Computed values

According to HSE, a Ga vacancy with added 2 H near the interface of amorphous SiO2 on amorphous InGaZnO4 (model 2) (depth in a-InGaZnO₄ = 2.4 Å, relative to interface 1) (remark: one site in one model; the defect moves or rebonds away from this site; includes a wider rearrangement of the stack; not checked against measurements) has a binding energy (positive if bound) relative to 2 free H atoms (charge 0 before and after) of 7.98 eV, a binding energy (positive if bound) relative to 2 free H atoms (charge -1 before and after) of 9.04 eV and a binding energy (positive if bound) relative to 2 free H atoms (Fermi level at the CBM of amorphous InGaZnO4) of 7.63 eV.

At the HSE06 on r²SCAN geometries level, an In atom (bonded to 5 O and 1 H; to 5 O without the defect; 2.13 Å from the defect) at an O vacancy holding two H (charge 0; as two H on metals; the missing O was bonded to 1 In, 1 Ga and 1 Zn; nearest metals Zn at 1.9 Å, Ga at 1.9 Å, In at 2.3 Å, Zn at 3.4 Å and Zn at 3.5 Å) in amorphous phase of In-Ga-Zn-O with 5:1:6 cation stoichiometry (remark: such values missed their lab check, which had only other elements; a learned potential made the glass) shows a quadrupole coupling C_Q of ¹¹⁵In of -184 MHz.